Computed values

CaPt2Ge2 (space group C2/m, no. 12)
functional: r2SCAN meta-GGA
N(E_F) including spin-orbit coupling: 0.30 per eV per atom

Ba6RhAu (space group C2/m, no. 12)
functional: r2SCAN+rVV10
dip position in the reflection spectrum: 470 nm
reflectance at the local minimum of the reflection spectrum: 45 %

Na4Y3BiS8 (space group R-3m, no. 166)
functional: r2SCAN meta-GGA
E_form: -1.83 eV per atom

NZP-type RbZr2(AsO4)3
functional: r2SCAN meta-GGA
average volume per atom: 16.5 A^3/atom

Ca2AgGa4Al3 (space group P-4m2, no. 115)
functional: r2SCAN meta-GGA
imaginary part of the dielectric constant due to interband transitions at 3 eV: 20
imaginary part of the dielectric constant due to interband transitions at 5 eV: 5.2

YMn3Pd12 (space group P4/mmm, no. 123)
functional: r2SCAN meta-GGA
K_0: 154 GPa

KHPO3F (space group P2_1, no. 4)
functional: r2SCAN meta-GGA
Bader volume averaged over K sites: 20.0 Å^3
Bader volume averaged over H sites: 1.2 Å^3
Bader volume averaged over P sites: 3.0 Å^3
Bader volume averaged over O sites: 18.7 Å^3
Bader volume averaged over F sites: 16.1 Å^3

Mo6AlGe (space group Pm-3, no. 200)
functional: r2SCAN meta-GGA
V_zz(Mo): 6.64 ×10²¹ V/m²
asymmetry parameter of the electric field gradient at Mo: 0.81
Mo quadrupolar coupling constant C_Q (absolute value): 3.53 MHz
highest Mo NQR frequency: 0.964 MHz
V_zz(Al): 0.00 ×10²¹ V/m²
V_zz(Ge): 0.00 ×10²¹ V/m²

Bi4V2O11 (space group P1, no. 1)
functional: r2SCAN meta-GGA
first-neighbor distance r(V–O): 1.62 Å
first-neighbor distance r(Bi–O): 2.16 Å

Sn3(P2O7)2 (space group P-1)
functional: r2SCAN+rVV10
bulk modulus (K): 43.9 GPa

Pb2RuF8 (space group C2/m, no. 12)
functional: r2SCAN meta-GGA
hole effective mass at 25° from [101]: 3.3 m₀
effective hole mass parallel to b: 6.7 m₀
hole effective mass at 18° from [10−1]: 50 m₀

YScIr2 (space group Fm-3m, no. 225)
functional: r2SCAN meta-GGA
reflectance at 450 nm: 28 %
reflectance at 550 nm: 54 %
reflectance at 633 nm: 66 %
reflectance at 650 nm: 68 %

BaCo4Sn12 (space group Im-3, no. 204)
functional: r2SCAN meta-GGA
Bader volume averaged over Ba sites: 25.8 Å^3
Bader volume averaged over Co sites: 15.6 Å^3
Bader volume averaged over Sn sites: 26.0 Å^3

FrNiBr3 (space group P6_3/mmc, no. 194)
functional: r2SCAN+U+rVV10
ab-plane hole mass: 2.5 m₀
m_h* along c: 3.8 m₀

yavapaiite-type BaGe(PO4)2 (space group C2/m, no. 12)
functional: r2SCAN with spin–orbit coupling
valence-band spin splitting: 0.00 meV
k-linear spin-splitting coefficient of the valence band: 0.00 eV Å
spin-orbit-induced spin splitting in the conduction band: 0.00 meV
spin-splitting strength α in the conduction band: 0.00 eV Å

SmIr2Ge2 (space group P4/nmm, no. 129)
functional: r2SCAN meta-GGA
elastic stiffness C11: 239 GPa
elastic stiffness C12: 138 GPa
elastic stiffness C13: 136 GPa
elastic stiffness C33: 259 GPa
elastic stiffness C44: 61.2 GPa
elastic stiffness C66: 52.8 GPa